First-principles data

Task: estimate the r²SCAN+SOC result for L12 PtAu3.
Answer: average DOS within approximately ±0.4 eV of the Fermi level 0.480 states/eV per atom

Q: What does GGA-PBEsol give for Y2MnPt3Si4 (P-4m2)?
A: The average DOS within approximately ±0.4 eV of the Fermi level is 0.554 states/eV per atom.

Q: What does AM05 give for Sr2MoO4 (Fmmm)?
A: The average DOS within approximately ±0.4 eV of the Fermi level is 0.370 states/eV per atom.

Task: estimate the SCAN+rVV10 result for HfNb2WSi2 (Fmm2).
Answer: average DOS within approximately ±0.4 eV of the Fermi level 0.606 states/eV per atom

Task: estimate the DFT-LDA result for a neutral O interstitial in La2AgSi3 (P-6m2) (24-atom cell).
Answer: average DOS within approximately ±0.4 eV of the Fermi level 0.526 states/eV per atom

Q: What does HISS give for Rh4CuNiAl6 (C2/m) (remark: doubtful: the cells may differ in a second way, such as a distortion that only some of them made, so their differences needn't come from the stated change)?
A: The average DOS within approximately ±0.4 eV of the Fermi level is 0.234 states/eV per atom.

Task: estimate the GGA-PBEsol result for Sn substituting for Al (8-fold site) in ScCu4ZnAl2 (P4/mmm) (1 in 8).
Answer: average DOS within approximately ±0.4 eV of the Fermi level 0.377 states/eV per atom

Q: What does r²SCAN+rVV10 give for Mo substituting for W (site 1 of 2) in W2Ru3Ir3 (P-6m2) (1 in 6)?
A: The average DOS within approximately ±0.4 eV of the Fermi level is 0.525 states/eV per atom.